Simulation summary

perturbation theory (r2SCAN) run on ThAl4C4 (I4/m), temperature: 900, bands: hse06, carriers: electrons, doping: 19 finished: ion-clamped dielectric constant passed to AMSET = 11.6
r2SCAN+rVV10 run on rhombohedral NbTlI₃Br₃ (R3, #146) finished: shear modulus = 5 GPa, Young's modulus = 13 GPa
r2SCAN run on monoclinic TaSn₂Pb₄AsO₁₃ (Pc, #7) finished: ΔEf = -1.81 eV atom⁻¹
r2SCAN run on trigonal GaLaTeO₆ (P312, #149) finished: average volume per atom = 13.4 A^3/atom
Boltzmann equation in the hybrid HSE06 run on MgNiMnF6 (P42nm), temperature: 300 (remark: without scattering by spins) finished: orientationally averaged κph at T = 300 K from the BTE with HSE06 force constants = 7.99 W/m·K, lowest directional lattice thermal conductivity at 300 K from the Boltzmann transport equation with HSE06 = 7.40 W/m·K, max-to-min anisotropy ratio of the phonon thermal conductivity at 300 K from HSE06 BTE calculations = 1.24
r2SCAN run on Sb2O(SO4)2 (P41212) finished: ΔEf = -1.41 eV atom⁻¹
r2SCAN+U run on AlVWO6 (Pbcn) finished: density = 6.58 g/cm^3, energy relative to competing phases = 24 meV per atom
r2SCAN+rVV10 run on Cs2HgZn2SiTe6 (C2/c), temperature: 300 finished: phonon thermal conductivity κph in the direction where it is highest, from the Boltzmann equation with r2SCAN at 300 K = 0.47 W/m·K, mean κ_lat at 300 K with no phonon–isotope scattering (r2SCAN phonon BTE) = 0.39 W/m·K, four-phonon contribution to the total scattering rate of heat-carrying phonons at 300 K (BTE, r2SCAN) = 15.9 %, phonon mean free path at which the normalized cumulative κL reaches 0.5 (BTE with r2SCAN, T = 300 K) = 21.8 nm, BTE-calculated LTC along the a axis at 300 K using r2SCAN = 0.42 W/m·K, b-axis κl at T = 300 K obtained by solving the BTE with the r²SCAN functional = 0.47 W/m·K
r2SCAN+rVV10 run on hexagonal trifluoramine (P6₃, #173) finished: density = 2.04 g/cm^3, cohesive energy of the solid = 2.39 eV atom⁻¹
r2SCAN run on Ca4CdO5 (I4/m) finished: net magnetization = 0.00 μB per atom
PBEsol run on KMgPO4 (P63) finished: compression modulus = 39 GPa
r2SCAN run on tetragonal Be₂GeO₄ (I4̄, #82) finished: phonon thermal conductivity κph in the direction where it is highest, from the Boltzmann equation with r2SCAN at 300 K = 59.03 W/m·K, ratio of lattice thermal conductivity to coefficient of linear thermal expansion at 300 K (r2SCAN) = 14.30 MW/m
strained cells' levels (r2SCAN, without spin-orbit coupling) run on monoclinic In₃SbTe₃ (Cm, #8), temperature: 600, bands: hse06, carriers: holes, doping: 19 finished: valence-band deformation potential = 2.0 eV
Boltzmann equation in r2SCAN+rVV10 run on monoclinic Cu₂SiTe₃ (Cc, #9) finished: κph anisotropy ratio (max/min, 300 K, r2SCAN-BTE) = 1.07, worst-direction phonon thermal conductivity kph at 300 K (Boltzmann transport, r2SCAN) = 6.78 W/m·K, r2SCAN Boltzmann-equation mean phonon linewidth relative to frequency at 300 K = 1.22 %, mean phonon thermal conductivity κph at 300 K calculated using r2SCAN with van der Waals corrections = 7 W/m·K
Boltzmann equation in the hybrid HSE06 run on orthorhombic zinc tellurite (Pbca, #61), temperature: 300 finished: orientationally averaged κph at T = 300 K from the BTE with HSE06 force constants = 1.13 W/m·K, lowest directional lattice thermal conductivity at 300 K from the Boltzmann transport equation with HSE06 = 0.88 W/m·K, max-to-min anisotropy ratio of the phonon thermal conductivity at 300 K from HSE06 BTE calculations = 1.45, mean relative phonon linewidth at 300 K (BTE, HSE06) = 5.66 %, wave-like tunneling fraction of κL at 300 K from the Boltzmann transport equation with HSE06 = 38.14 %
r2SCAN run on trigonal YSi₃O (P3̄m1, #164) finished: shear modulus = 64 GPa, Young's modulus = 158 GPa